First-principles data

r2SCAN shifted to the HSE06 gap + spin-orbit coupling run on BiGaSeO6 (P-31c) finished: ordinary refractive index at 589 nm = 2.29, real part of the refractive index for E ∥ c at 589 nm = 2.35
r2SCAN+U+rVV10 shifted to the HSE06 gap run on triclinic MnCuNa2Br6 (P1) finished: principal refractive index at 589 nm (38° from b) = 1.85, index of refraction at 50° to the a-axis for a wavelength of 589 nm = 1.97, index of refraction at 41° to the a-axis for a wavelength of 589 nm = 2.12
r2SCAN shifted to the HSE06 gap run on BaCuZn2F8 (P-1) finished: index of refraction at 32° to the a-axis for a wavelength of 589 nm = 1.44, principal refractive index at 589 nm (38° from b) = 1.47, 589 nm refractive index for polarization 12° off the c-axis = 1.49
r2SCAN+rVV10 shifted to the HSE06 gap run on monoclinic NpBr4 (P2/c) finished: index of refraction at 16° to the a-axis for a wavelength of 589 nm = 2.01, 589 nm refractive index for polarization 37° off the c-axis = 2.16, refractive index n along [010] at λ = 589 nm = 2.18